First-principles data

Compound & Space group & Case & Theory & Remark & Final-state energy for H$_2$O dissociation onto adjacent sites (r2SCAN) [eV] \\
\hline
Mn3N & I4/mmm & (001) surface & DFT (r2SCAN) & on the first side of (001), O next to Mn, H to N & -0.18 \\
cubic NiCd$_4$(110) & Im$\bar{3}$m, #229 & - & DFT (r2SCAN) & on (110), O next to Cd and Ni, H to Ni & -0.47 \\
trigonal TiTaAuN(0001) & P$\bar{3}$m1, #164 & - & DFT (r2SCAN) & on (0001), O next to Au, H to Au and Ti & 0.91 \\
trigonal Ta$_2$HgC(0001) & P$\bar{3}$m1, #164 & - & DFT (r2SCAN) & on (0001), next to Hg & 1.01 \\